DFT results

r2SCAN meta-GGA run on F at the coincidence interface of Mo(110) with Si-terminated 3C-SiC(111), most stable site, one solute atom per 0.84 nm², matched at 6:5 surface cells, rotated by 19.5°, SiC strained by 2.3% and 0.2% (remark: an idealized interface, with no sites tried inside the SiC) finished: shortest F-Si distance from the solute = 1.68 Å, Bader charge of the F solute = -0.94 e, Voronoi volume of the F solute = 14.4 Å³
ωB97M-V//ωB97X-D3(BJ) run on splitting of a free CHBr₂ molecule into neutral CHBr and Br fragments (remark: not checked against measurements; a ground state's spin is unsure) finished: bond dissociation energy at 0 K = 2.91 eV
r²SCAN+rVV10 on rescaled rev-vdW-DF2 geometries run on CsCl-type RuSi(110) slab with one Ag-for-Ru substitution 2.2 Å below its Ru/Si-terminated surface (remark: the same calculation in rev-vdW-DF2 missed its lab check on pure metals; reference state: run without spin, though it may be magnetic) finished: segregation energy (from the like site 4.2 Å deep, negative if this site is favored) = -0.73 eV
r²SCAN+rVV10 run on GeH₄/bixbyite-In₂O₃(111) (clean surface), coverage 0.56 per nm², intact (remark: at best metastable, as a reacted form is lower in r2SCAN+rVV10) finished: shortest nonbonded distance from adsorbate H to surface In = 2.55 Å, largest change in Ge-H bond length on adsorption = 0.014 Å